First-principles data

compound & case & method & remark & normalised mid-film polar displacement δ/δ_bulk along the bulk displacement direction [%] & absolute in-plane polar displacement of the cations with respect to the anions at mid-film [Å] & absolute value of the out-of-plane polar displacement u_OOP (cations relative to anions, slab centre) [Å] \\
\hline
free-standing (010) slab of polar orthorhombic (Pca21) HfO2 with 6 cation layers & polar axis along c, 2 H2O adsorbed on each surface per 26 Å² cell & r²SCAN+rVV10 & not checked against measurements & 106 & 0.306 & 0.000 \\